Relaxed structures from a DFT study of the reaction N-H* + MnCp2 → N-Mn(C5H5)* + CpH (first ligand exchange) on β-Si3N4(0001) with 6.0 NH2 and 6.0 NH per nm²

They can include metastable forms and reference structures, such as a clean host or a free molecule. Learned potentials proposed many of the starting structures, and made any amorphous part.

A slab (C5H49MnN69Si45, net moment 3 μB), relaxed in r2SCAN+rVV10 with the first 60 atoms held:
169
Lattice="13.1581 0 0 -6.5791 11.3953 0 0 0 27.5" pbc="T T F"
H 10.907 0.976 6
H 6.859 1.361 6
H 1.971 1.461 6
H 4.328 4.775 6
H 0.28 5.159 6
H 8.55 5.26 6
H -2.251 8.573 6
H 6.859 8.958 6
H 1.971 9.058 6
H 4.546 1.866 6.36
H -0.657 2.727 6.36
H 9.269 3.005 6.359
H -2.033 5.664 6.36
H 5.922 6.525 6.36
H 2.689 6.803 6.359
H 4.546 9.463 6.36
H -0.657 10.323 6.36
H -3.89 10.602 6.359
N 8.772 0 7.197
Si 10.487 0.212 7.197
Si 7.731 1.379 7.197
Si 1.52 2.207 7.197
N -0.203 2.392 7.197
N 4.609 2.426 7.197
N 8.752 2.779 7.197
N 2.193 3.798 7.197
Si 3.908 4.011 7.197
Si 1.152 5.177 7.197
Si 8.099 6.006 7.197
N -1.97 6.225 7.197
N 6.376 6.191 7.197
N 2.173 6.577 7.197
N -4.386 7.597 7.197
Si -2.672 7.809 7.197
Si 7.731 8.975 7.197
Si 1.52 9.804 7.197
N -0.203 9.989 7.197
N 4.609 10.023 7.197
N -4.406 10.375 7.197
N 4.386 0 8.649
N 10.985 1.02 8.649
N 1.97 1.372 8.649
N 6.783 1.406 8.649
Si 5.059 1.591 8.649
Si -1.152 2.42 8.649
Si 9.251 3.586 8.649
N -2.193 3.799 8.649
N 4.406 4.818 8.649
N 0.203 5.205 8.649
N 8.549 5.171 8.649
Si -1.52 5.389 8.649
Si 5.427 6.218 8.649
Si 2.672 7.384 8.649
N 4.386 7.597 8.649
N -2.173 8.617 8.649
N 1.97 8.969 8.649
N 6.782 9.003 8.649
Si 5.059 9.188 8.649
Si -1.152 10.017 8.649
Si -3.908 11.183 8.649
N 8.767 0.002 10.108
Si 10.487 0.207 10.102
Si 7.738 1.395 10.097
Si 1.505 2.207 10.103
N -0.218 2.395 10.098
N 4.604 2.409 10.092
N 8.761 2.796 10.098
N 2.189 3.798 10.129
Si 3.908 3.996 10.099
Si 1.155 5.187 10.104
Si 8.088 6.007 10.102
N -1.959 6.213 10.096
N 6.362 6.185 10.094
N 2.18 6.587 10.094
N -4.382 7.597 10.128
Si -2.662 7.798 10.104
Si 7.742 8.985 10.1
Si 1.507 9.808 10.091
N -0.22 9.984 10.104
N 4.611 10.011 10.092
N -4.396 10.39 10.098
N 10.972 1.021 11.548
N 6.783 1.439 11.54
N 1.967 8.969 11.541
Si 5.075 9.169 11.535
N 1.956 1.38 11.56
Si 5.067 1.589 11.555
Si -1.165 2.406 11.561
Si 9.252 3.606 11.561
N 4.403 4.796 11.554
N 0.215 5.224 11.56
N 8.534 5.179 11.557
Si -1.504 5.389 11.561
Si 5.416 6.194 11.552
Si 2.668 7.389 11.555
N 4.387 7.582 11.643
N -2.169 8.598 11.565
N 6.796 8.997 11.551
Si -1.154 9.995 11.576
Si -3.91 11.201 11.56
N -2.188 3.803 11.653
N -2.185 11.388 11.667
N 4.557 2.453 12.94
N 6.418 6.204 12.938
N -2.02 6.256 12.942
N 4.56 10.054 12.886
N -4.419 10.329 12.939
N 8.76 0.036 13.037
Si 10.487 0.236 13.025
Si 7.713 1.391 12.996
Si 1.523 2.206 13.028
N -0.177 2.375 12.956
N 8.743 2.753 12.951
Si 3.884 4.021 13.016
Si 1.133 5.171 13.03
Si 8.114 6.001 13.024
N 2.164 6.543 12.955
Si -2.693 7.823 13.026
Si 7.72 8.963 13.015
Si 1.567 9.849 12.965
N -0.139 9.976 12.976
N 2.178 3.802 13.18
N 8.759 7.595 13.184
H 4.144 1.82 13.623
H -2.422 5.618 13.629
H 2.926 6.457 13.628
H 6.046 6.845 13.635
H -3.67 10.286 13.63
H -0.446 10.706 13.625
H 9.478 2.685 13.655
H -0.551 2.979 13.684
H 4.709 9.563 13.757
N 6.73 1.254 14.408
N 2.108 1.389 14.435
N 4.322 4.931 14.426
N 0.135 5.095 14.437
N 8.673 5.186 14.439
H 2.947 8.574 14.418
N -2.274 8.734 14.432
N 6.733 8.934 14.449
N 2.176 9.225 14.527
H 1.787 0.443 14.587
N 10.701 0.817 14.601
H 6.062 1.991 14.58
H 8.377 4.234 14.595
H 5.31 5.084 14.574
H -0.52 5.848 14.588
H -1.305 8.981 14.57
H 6.319 9.805 14.758
H 11.637 1.007 14.937
H 1.467 8.698 15.03
H 7.285 1.047 15.235
H 7.197 8.496 15.234
H 2.049 1.934 15.285
H 3.88 4.596 15.272
H 0.627 4.857 15.287
H 8.655 5.73 15.289
H -2.718 8.44 15.289
Mn 2.99 11 15.659
C 8.672 0.567 17.402
H 10.772 1.346 17.421
H 8.07 1.463 17.399
H 0.6 10.317 17.392
C 10.107 0.497 17.453
C 1.633 10.63 17.468
H 2.695 8.678 17.643
C 2.748 9.757 17.614
C 3.927 10.517 17.616
H 4.93 10.148 17.76

A slab (C5H49MnN69Si45, net moment 5 μB), relaxed in r2SCAN+rVV10 with the first 60 atoms held:
169
Lattice="13.1581 0 0 -6.5791 11.3953 0 0 0 27.5" pbc="T T F"
H 10.907 0.976 6
H 6.859 1.361 6
H 1.971 1.461 6
H 4.328 4.775 6
H 0.28 5.159 6
H 8.55 5.26 6
H -2.251 8.573 6
H 6.859 8.958 6
H 1.971 9.058 6
H 4.546 1.866 6.36
H -0.657 2.727 6.36
H 9.269 3.005 6.359
H -2.033 5.664 6.36
H 5.922 6.525 6.36
H 2.689 6.803 6.359
H 4.546 9.463 6.36
H -0.657 10.323 6.36
H -3.89 10.602 6.359
N 8.772 0 7.197
Si 10.487 0.212 7.197
Si 7.731 1.379 7.197
Si 1.52 2.207 7.197
N -0.203 2.392 7.197
N 4.609 2.426 7.197
N 8.752 2.779 7.197
N 2.193 3.798 7.197
Si 3.908 4.011 7.197
Si 1.152 5.177 7.197
Si 8.099 6.006 7.197
N -1.97 6.225 7.197
N 6.376 6.191 7.197
N 2.173 6.577 7.197
N -4.386 7.597 7.197
Si -2.672 7.809 7.197
Si 7.731 8.975 7.197
Si 1.52 9.804 7.197
N -0.203 9.989 7.197
N 4.609 10.023 7.197
N -4.406 10.375 7.197
N 4.386 0 8.649
N 10.985 1.02 8.649
N 1.97 1.372 8.649
N 6.783 1.406 8.649
Si 5.059 1.591 8.649
Si -1.152 2.42 8.649
Si 9.251 3.586 8.649
N -2.193 3.799 8.649
N 4.406 4.818 8.649
N 0.203 5.205 8.649
N 8.549 5.171 8.649
Si -1.52 5.389 8.649
Si 5.427 6.218 8.649
Si 2.672 7.384 8.649
N 4.386 7.597 8.649
N -2.173 8.617 8.649
N 1.97 8.969 8.649
N 6.782 9.003 8.649
Si 5.059 9.188 8.649
Si -1.152 10.017 8.649
Si -3.908 11.183 8.649
Si 10.488 0.199 10.1
Si 7.737 1.386 10.104
Si 1.504 2.207 10.102
N -0.22 2.389 10.095
N 4.62 2.416 10.094
N 8.763 2.787 10.087
N 2.191 3.798 10.129
Si 3.912 3.995 10.099
Si 1.162 5.19 10.101
Si 8.086 6.007 10.099
N -1.958 6.217 10.096
N 6.36 6.189 10.096
N 2.184 6.591 10.097
N -4.384 7.596 10.125
Si -2.663 7.805 10.104
Si 7.738 8.983 10.098
Si 1.498 9.802 10.099
N -0.226 9.984 10.106
N 4.619 10.01 10.095
N -4.403 10.387 10.096
N 2.191 11.391 10.123
Si 9.252 3.597 11.542
N 8.531 5.169 11.548
Si -1.498 5.376 11.548
Si -3.906 11.205 11.546
N 4.379 0.009 11.624
N 10.987 0.993 11.557
N 1.948 1.38 11.558
N 6.802 1.42 11.558
Si 5.085 1.583 11.553
Si -1.166 2.396 11.555
N -2.187 3.794 11.635
N 4.402 4.799 11.555
N 0.221 5.227 11.56
Si 5.412 6.199 11.553
Si 2.671 7.405 11.556
N -2.184 8.608 11.574
N 1.979 8.981 11.55
N 6.795 9.007 11.553
Si 5.075 9.183 11.551
Si -1.149 10.02 11.606
N 4.391 7.594 11.657
N -0.164 2.408 12.939
N 4.559 2.449 12.931
N 8.765 2.732 12.918
N -2.025 6.225 12.939
N 6.406 6.191 12.943
N 4.578 10.058 12.938
N -4.407 10.316 12.927
Si 10.464 0.229 13.027
Si 7.728 1.38 13.041
Si 1.529 2.211 13.019
Si 3.897 4.016 13.016
Si 1.147 5.162 13.023
Si 8.098 5.981 13.012
N 2.189 6.528 12.954
Si -2.717 7.779 12.982
Si 7.719 8.957 13.013
Si 1.469 9.843 12.973
N -0.193 10.032 12.978
N 8.741 7.577 13.141
N 2.193 3.798 13.182
N 2.186 11.393 13.168
H 4.222 1.814 13.65
H 9.498 2.718 13.623
H -0.512 3.072 13.63
H -2.473 5.582 13.594
H 2.981 6.411 13.589
H 6.062 6.856 13.632
H 4.332 9.422 13.687
H -3.873 10.587 13.744
N 10.888 1.101 14.444
N 2.056 1.38 14.45
N 4.328 4.919 14.43
N 0.145 5.086 14.427
N 8.675 5.177 14.429
H 1.81 7.966 14.375
N 6.755 8.915 14.449
N 6.909 1.595 14.53
H 6.275 2.385 14.517
H -0.545 5.812 14.547
N 1.713 8.973 14.503
H 8.378 4.223 14.588
H 5.309 5.106 14.581
N -2.205 8.416 14.559
H 1.558 0.538 14.704
H 11.842 1.34 14.658
H 6.176 9.717 14.65
H 6.401 0.802 14.899
Mn -0.458 9.57 14.946
H -2.881 9.045 14.994
H 2.424 9.315 15.137
H -2.191 7.621 15.196
H 10.303 0.992 15.258
H 2.132 1.983 15.258
H 3.884 4.597 15.279
H 0.633 4.89 15.29
H 8.601 5.723 15.277
H 7.247 8.606 15.277
H 4.563 0.82 16.184
C -1.771 11.244 16.595
C -0.455 10.749 16.843
H 0.455 11.334 16.807
C -2.692 10.286 17.048
H -3.77 10.379 17.007
C -0.599 9.456 17.435
C -1.973 9.189 17.568
H 0.21 8.846 17.814
H -2.402 8.287 17.985

A slab (C5H49MnN69Si45, net moment 1 μB), relaxed in r2SCAN+rVV10 with the first 60 atoms held:
169
Lattice="13.1581 0 0 -6.5791 11.3953 0 0 0 27.5" pbc="T T F"
H 10.907 0.976 6
H 6.859 1.361 6
H 1.971 1.461 6
H 4.328 4.775 6
H 0.28 5.159 6
H 8.55 5.26 6
H -2.251 8.573 6
H 6.859 8.958 6
H 1.971 9.058 6
H 4.546 1.866 6.36
H -0.657 2.727 6.36
H 9.269 3.005 6.359
H -2.033 5.664 6.36
H 5.922 6.525 6.36
H 2.689 6.803 6.359
H 4.546 9.463 6.36
H -0.657 10.323 6.36
H -3.89 10.602 6.359
N 8.772 0 7.197
Si 10.487 0.212 7.197
Si 7.731 1.379 7.197
Si 1.52 2.207 7.197
N -0.203 2.392 7.197
N 4.609 2.426 7.197
N 8.752 2.779 7.197
N 2.193 3.798 7.197
Si 3.908 4.011 7.197
Si 1.152 5.177 7.197
Si 8.099 6.006 7.197
N -1.97 6.225 7.197
N 6.376 6.191 7.197
N 2.173 6.577 7.197
N -4.386 7.597 7.197
Si -2.672 7.809 7.197
Si 7.731 8.975 7.197
Si 1.52 9.804 7.197
N -0.203 9.989 7.197
N 4.609 10.023 7.197
N -4.406 10.375 7.197
N 4.386 0 8.649
N 10.985 1.02 8.649
N 1.97 1.372 8.649
N 6.783 1.406 8.649
Si 5.059 1.591 8.649
Si -1.152 2.42 8.649
Si 9.251 3.586 8.649
N -2.193 3.799 8.649
N 4.406 4.818 8.649
N 0.203 5.205 8.649
N 8.549 5.171 8.649
Si -1.52 5.389 8.649
Si 5.427 6.218 8.649
Si 2.672 7.384 8.649
N 4.386 7.597 8.649
N -2.173 8.617 8.649
N 1.97 8.969 8.649
N 6.782 9.003 8.649
Si 5.059 9.188 8.649
Si -1.152 10.017 8.649
Si -3.908 11.183 8.649
Si 10.494 0.2 10.103
Si 7.737 1.393 10.108
Si 1.505 2.208 10.101
N -0.221 2.387 10.093
N 4.629 2.415 10.097
N 8.757 2.793 10.095
N 2.194 3.798 10.131
Si 3.917 3.999 10.103
Si 1.16 5.19 10.102
Si 8.084 6.004 10.103
N -1.963 6.211 10.094
N 6.36 6.192 10.094
N 2.182 6.592 10.095
N 8.771 7.595 10.132
Si -2.667 7.796 10.101
Si 7.738 8.987 10.103
Si 1.504 9.807 10.099
N -0.219 9.99 10.09
N 4.62 10.012 10.094
N -4.398 10.389 10.095
N 8.772 0.002 10.155
N 1.961 8.982 11.544
Si -1.168 10.006 11.547
N 4.386 0.002 11.646
N 10.978 1.003 11.559
N 1.954 1.378 11.554
N 6.807 1.406 11.573
Si 5.081 1.586 11.56
Si -1.166 2.411 11.554
Si 9.245 3.598 11.558
N 10.963 3.8 11.647
N 4.411 4.809 11.553
N 0.216 5.222 11.555
N 8.528 5.171 11.559
Si -1.504 5.387 11.555
Si 5.417 6.211 11.556
Si 2.669 7.405 11.555
N -2.171 8.6 11.553
N 6.797 9.02 11.558
Si 5.078 9.187 11.555
Si -3.912 11.201 11.556
N 4.388 7.602 11.65
N -0.144 2.443 12.919
N 4.546 2.461 12.924
N 8.768 2.701 12.934
N 6.424 6.223 12.937
N -2.017 6.252 12.935
N 2.168 6.536 12.935
N -0.154 10.018 12.915
N 4.559 10.057 12.934
N -4.403 10.324 12.939
Si 10.496 0.241 13.039
Si 1.546 2.221 13.013
Si 3.895 4.038 13.018
Si 1.143 5.173 13.021
Si 8.118 6.009 13.022
Si -2.678 7.826 13.02
Si 7.725 8.962 13.023
Si 1.526 9.757 13.03
Si 7.711 1.364 13.058
N 2.194 3.811 13.184
N -4.384 7.599 13.188
N 2.197 11.373 13.369
H 4.142 1.83 13.614
H 9.527 2.671 13.615
H -0.486 3.119 13.601
H -2.425 5.62 13.623
H 2.898 6.529 13.644
H 6.079 6.894 13.622
H 4.175 9.422 13.631
H -3.647 10.284 13.622
H -0.508 10.655 13.627
N 10.988 1.193 14.381
N 2.094 1.386 14.423
N 6.663 1.352 14.412
N 4.345 4.928 14.429
N 0.143 5.1 14.429
N 8.675 5.167 14.424
N -2.23 8.726 14.427
N 6.723 8.895 14.43
H 11.974 1.391 14.475
H 5.995 2.1 14.517
N 2.027 9.041 14.483
H 1.782 0.434 14.555
H 8.361 4.216 14.555
H 5.325 5.126 14.568
H -0.514 5.853 14.571
H -1.248 8.907 14.581
H 6.067 9.648 14.583
H 1.771 8.096 14.735
H 10.555 0.927 15.256
H 7.05 1.026 15.285
H 2.033 1.919 15.279
H 3.905 4.614 15.282
H 0.641 4.88 15.28
H 8.623 5.696 15.283
H -2.681 8.419 15.278
H 7.213 8.657 15.281
Mn 2.251 10.5 15.568
H 8.564 1.708 17.009
C 8.692 0.644 17.154
C 1.074 11.065 17.192
H 0.012 11.263 17.162
H 10.902 0.452 17.285
C 3.35 11.378 17.285
C 1.689 9.778 17.369
C 3.102 9.985 17.409
H 1.174 8.835 17.481
H 3.855 9.218 17.513

A slab (C5H49MnN69Si45, net moment 3 μB), relaxed in r2SCAN+rVV10 with the first 60 atoms held:
169
Lattice="13.1581 0 0 -6.5791 11.3953 0 0 0 27.5" pbc="T T F"
H 10.907 0.976 6
H 6.859 1.361 6
H 1.971 1.461 6
H 4.328 4.775 6
H 0.28 5.159 6
H 8.55 5.26 6
H -2.251 8.573 6
H 6.859 8.958 6
H 1.971 9.058 6
H 4.546 1.866 6.36
H -0.657 2.727 6.36
H 9.269 3.005 6.359
H -2.033 5.664 6.36
H 5.922 6.525 6.36
H 2.689 6.803 6.359
H 4.546 9.463 6.36
H -0.657 10.323 6.36
H -3.89 10.602 6.359
N 8.772 0 7.197
Si 10.487 0.212 7.197
Si 7.731 1.379 7.197
Si 1.52 2.207 7.197
N -0.203 2.392 7.197
N 4.609 2.426 7.197
N 8.752 2.779 7.197
N 2.193 3.798 7.197
Si 3.908 4.011 7.197
Si 1.152 5.177 7.197
Si 8.099 6.006 7.197
N -1.97 6.225 7.197
N 6.376 6.191 7.197
N 2.173 6.577 7.197
N -4.386 7.597 7.197
Si -2.672 7.809 7.197
Si 7.731 8.975 7.197
Si 1.52 9.804 7.197
N -0.203 9.989 7.197
N 4.609 10.023 7.197
N -4.406 10.375 7.197
N 4.386 0 8.649
N 10.985 1.02 8.649
N 1.97 1.372 8.649
N 6.783 1.406 8.649
Si 5.059 1.591 8.649
Si -1.152 2.42 8.649
Si 9.251 3.586 8.649
N -2.193 3.799 8.649
N 4.406 4.818 8.649
N 0.203 5.205 8.649
N 8.549 5.171 8.649
Si -1.52 5.389 8.649
Si 5.427 6.218 8.649
Si 2.672 7.384 8.649
N 4.386 7.597 8.649
N -2.173 8.617 8.649
N 1.97 8.969 8.649
N 6.782 9.003 8.649
Si 5.059 9.188 8.649
Si -1.152 10.017 8.649
Si -3.908 11.183 8.649
Si 10.495 0.199 10.103
Si 7.737 1.393 10.108
Si 1.506 2.207 10.101
N -0.221 2.387 10.093
N 4.629 2.415 10.097
N 8.758 2.793 10.094
N 2.194 3.797 10.13
Si 3.916 3.999 10.103
Si 1.16 5.189 10.102
Si 8.084 6.005 10.103
N -1.964 6.211 10.093
N 6.36 6.192 10.094
N 2.181 6.592 10.095
N 8.77 7.596 10.132
Si -2.667 7.796 10.101
Si 7.738 8.988 10.103
Si 1.504 9.807 10.098
N -0.219 9.991 10.091
N 4.62 10.012 10.093
N -4.398 10.389 10.095
N 8.773 0.003 10.156
N 1.961 8.983 11.541
Si -1.167 10.004 11.548
N 4.387 0 11.649
N 10.98 1.004 11.559
N 1.955 1.377 11.554
N 6.807 1.405 11.571
Si 5.08 1.586 11.56
Si -1.165 2.413 11.554
Si 9.244 3.6 11.557
N 10.962 3.8 11.648
N 4.409 4.809 11.553
N 0.215 5.218 11.554
N 8.528 5.172 11.559
Si -1.504 5.387 11.555
Si 5.416 6.211 11.556
Si 2.669 7.404 11.555
N 4.387 7.602 11.648
N -2.171 8.6 11.554
N 6.796 9.02 11.558
Si 5.077 9.186 11.555
Si -3.911 11.199 11.557
N -0.144 2.441 12.92
N 4.544 2.464 12.921
N 8.762 2.703 12.933
N 6.423 6.222 12.937
N -2.017 6.252 12.936
N 2.157 6.539 12.932
N -0.152 10.009 12.918
N 4.557 10.054 12.933
N -4.404 10.323 12.939
Si 10.502 0.238 13.036
Si 1.547 2.22 13.013
Si 3.894 4.041 13.019
Si 1.141 5.173 13.021
Si 8.116 6.009 13.022
Si -2.679 7.826 13.021
Si 7.723 8.962 13.025
Si 1.526 9.738 13.034
Si 7.705 1.369 13.059
N 2.192 3.812 13.184
N -4.385 7.599 13.188
N 2.198 11.377 13.372
H 4.142 1.832 13.613
H 9.515 2.685 13.62
H -0.483 3.122 13.599
H -2.424 5.619 13.623
H 6.078 6.892 13.623
H 4.139 9.422 13.618
H -3.649 10.285 13.623
H -0.509 10.643 13.63
H 2.868 6.566 13.66
N 10.997 1.187 14.382
N 2.094 1.385 14.423
N 6.667 1.363 14.414
N 4.344 4.926 14.431
N 0.141 5.095 14.429
N 8.673 5.167 14.425
N -2.231 8.724 14.429
N 6.721 8.891 14.429
H 11.985 1.384 14.457
H 5.983 2.092 14.532
N 2.122 9.042 14.453
H 1.78 0.434 14.556
H 8.345 4.222 14.566
H 5.323 5.124 14.574
H -0.515 5.848 14.576
H -1.248 8.898 14.587
H 6.042 9.623 14.579
H 1.789 8.155 14.798
H 6.956 0.913 15.27
H 10.587 0.985 15.283
H 2.035 1.919 15.279
H 3.898 4.618 15.283
H 0.639 4.87 15.279
H 8.627 5.702 15.281
H -2.688 8.422 15.278
H 7.203 8.651 15.284
Mn 2.273 10.624 15.476
H 8.344 1.764 17.112
C 8.585 0.715 17.211
C 1.072 11.039 17.237
C 1.843 9.831 17.333
H -0.004 11.123 17.27
C 9.898 0.189 17.357
H 10.808 0.77 17.378
H 1.444 8.831 17.396
C 3.238 10.184 17.418
H 4.063 9.498 17.526

A slab (C5H49MnN69Si45, net moment 5 μB), relaxed in r2SCAN+rVV10 with the first 60 atoms held:
169
Lattice="13.1581 0 0 -6.5791 11.3953 0 0 0 27.5" pbc="T T F"
H 10.907 0.976 6
H 6.859 1.361 6
H 1.971 1.461 6
H 4.328 4.775 6
H 0.28 5.159 6
H 8.55 5.26 6
H -2.251 8.573 6
H 6.859 8.958 6
H 1.971 9.058 6
H 4.546 1.866 6.36
H -0.657 2.727 6.36
H 9.268 3.005 6.359
H -2.033 5.664 6.36
H 5.922 6.525 6.36
H 2.69 6.803 6.359
H 4.546 9.463 6.36
H -0.657 10.323 6.36
H -3.89 10.602 6.359
N 8.772 0 7.197
Si 10.487 0.212 7.197
Si 7.731 1.378 7.197
Si 1.52 2.207 7.197
N -0.203 2.392 7.197
N 4.609 2.426 7.197
N 8.752 2.779 7.197
N 2.193 3.798 7.197
Si 3.908 4.011 7.197
Si 1.152 5.177 7.197
Si 8.099 6.006 7.197
N -1.97 6.225 7.197
N 6.376 6.19 7.197
N 2.173 6.577 7.197
N -4.386 7.597 7.197
Si -2.672 7.809 7.197
Si 7.731 8.975 7.197
Si 1.52 9.804 7.197
N -0.203 9.989 7.197
N 4.609 10.023 7.197
N -4.406 10.375 7.197
N 4.386 0 8.649
N 10.985 1.02 8.649
N 1.97 1.372 8.649
N 6.782 1.406 8.649
Si 5.059 1.591 8.649
Si -1.152 2.42 8.649
Si 9.251 3.586 8.649
N -2.193 3.798 8.649
N 4.406 4.818 8.649
N 0.203 5.205 8.649
N 8.549 5.171 8.649
Si -1.52 5.39 8.649
Si 5.427 6.218 8.649
Si 2.672 7.384 8.649
N 4.386 7.597 8.649
N -2.173 8.617 8.649
N 1.97 8.969 8.649
N 6.782 9.003 8.649
Si 5.059 9.188 8.649
Si -1.152 10.017 8.649
Si -3.908 11.183 8.649
N 8.772 0.001 10.127
Si 10.492 0.199 10.102
Si 7.739 1.388 10.094
Si 1.505 2.208 10.101
N -0.22 2.391 10.097
N 4.611 2.411 10.093
N 8.758 2.793 10.095
N 2.191 3.799 10.131
Si 3.911 4 10.101
Si 1.159 5.19 10.102
Si 8.086 6.005 10.102
N -1.962 6.213 10.096
N 6.362 6.188 10.095
N 2.183 6.588 10.094
N -4.385 7.595 10.132
Si -2.664 7.802 10.1
Si 7.736 8.984 10.102
Si 1.506 9.802 10.105
N -0.22 9.991 10.098
N 4.621 10.011 10.094
N -4.398 10.387 10.097
N 6.787 1.42 11.543
N 1.98 8.979 11.548
N 10.987 0.999 11.558
N 1.956 1.377 11.553
Si 5.067 1.586 11.551
Si -1.165 2.402 11.559
Si 9.244 3.598 11.559
N 4.412 4.801 11.554
N 0.215 5.215 11.557
N 8.533 5.174 11.559
Si -1.504 5.382 11.555
Si 5.417 6.206 11.555
Si 2.668 7.404 11.554
N 4.389 7.593 11.65
N -2.18 8.611 11.553
N 6.791 9.01 11.554
Si 5.069 9.182 11.558
Si -1.127 9.998 11.595
Si -3.912 11.197 11.555
N 10.964 3.796 11.655
N -2.194 11.392 11.681
N -0.159 2.408 12.942
N 4.552 2.456 12.933
N 8.746 2.716 12.94
N 6.422 6.211 12.939
N -2.017 6.253 12.939
N 2.172 6.522 12.934
N 4.569 10.045 12.945
N -4.431 10.321 12.932
Si 10.471 0.217 13.02
Si 7.733 1.339 12.984
Si 1.535 2.209 13.015
Si 3.895 4.036 13.017
Si 1.144 5.161 13.02
Si 8.114 6.003 13.022
Si -2.696 7.818 12.989
Si 7.705 8.954 13.022
Si 1.495 9.79 13.018
N -0.168 10.001 12.972
N 2.193 3.797 13.182
N 8.766 7.6 13.186
N 2.188 11.382 13.173
H 4.089 1.836 13.599
H 9.514 2.648 13.61
H -0.497 3.083 13.627
H -2.451 5.622 13.613
H 2.918 6.495 13.627
H 6.074 6.88 13.625
H 4.116 9.415 13.61
H -3.754 10.39 13.683
N 10.892 1.128 14.428
N 6.688 1.345 14.396
N 2.107 1.369 14.42
H 6.052 2.137 14.405
N 4.338 4.924 14.429
N 0.144 5.077 14.426
N 8.689 5.177 14.426
N -2.173 8.67 14.444
N 6.722 8.883 14.434
N 2.111 8.979 14.426
H 1.694 0.47 14.619
H 11.868 1.332 14.584
H 8.401 4.219 14.558
H 5.318 5.125 14.57
H -0.55 5.795 14.564
H 1.802 8.03 14.582
H 6.025 9.599 14.577
Mn -1.028 10.849 14.595
H -1.215 8.408 14.661
H -2.75 8.409 15.238
H 10.44 0.815 15.276
H 7.192 1.326 15.281
H 2.144 1.936 15.257
H 3.902 4.605 15.283
H 0.626 4.85 15.284
H 8.63 5.704 15.286
H 7.184 8.619 15.292
H 2.021 9.527 15.273
H -2.986 10.668 16.481
C -1.995 11.065 16.667
H -0.726 9.212 16.832
C -0.796 10.292 16.845
H 4.184 1.827 17.036
C 4.879 0.998 17.058
C 0.2 11.168 17.334
C 6.218 1.055 17.468
H 1.214 10.886 17.585
H 6.739 1.941 17.805
